{"compound": "V4Cu3Ni", "space_group": "Fmm2", "method": "DFT (r2SCAN)", "mean distance from Cu to its 12 nearest neighbours [Å]": 2.579}
{"compound": "Mg2NiO3", "space_group": "P-3m1", "system": "(11-20) surface, 7.5 Å film", "method": "HISS", "computed band gap [eV]": 3.28}